Simulation summary

Task: estimate the r²SCAN result for Sn2GeSi (I-42d).
Answer: volume 28 Å³/atom